According to DFT (r2SCAN), a single Cl-for-O substitution in an amorphous InGaZnO$_{4}$ model obtained by cooling at 270 K ps⁻¹ (charge +1, as a chloride ion, with Cl bonded to Ga at 2.32 Å, Ga at 2.33 Å, In at 2.93 Å) (remark: a learned potential made the glass) has a highest harmonic wavenumber of the defect's atoms, with the host held of 314 cm-1 and a Bader charge of that Cl of -0.63 e.
According to DFT (r2SCAN), amorphous indium zinc oxide (2:1 In:Zn) with one O replaced by F (fluoride-type F with two In nearest neighbors (2.11, 2.13 Å), defect in the +1 state) (remark: a learned potential made the glass) has a highest harmonic wavenumber of the defect's atoms, with the host held of 453 cm-1 and a Bader charge of that F of -0.79 e.
According to DFT (r2SCAN), amorphous indium gallium oxide (1:1 In:Ga) with one O replaced by Cl (charge +1, as a chloride ion, with Cl bonded to Ga at 2.33 Å, Ga at 2.35 Å) (remark: a learned potential made the glass) has a highest harmonic wavenumber of the defect's atoms, with the host held of 288 cm-1 and a Bader charge of that Cl of -0.66 e.